Calculated properties

| Crystal | Space group | Method | Remark | Minimum pair distance r_min around Ta sites [Å] |
|---|---|---|---|---|
| Ta2O5 (tantalum pentoxide) | Pmmn, orthorhombic | PBE | doubtful | 1.884 |
| wolframite-type scandium tantalate | - | PBE | - | 1.904 |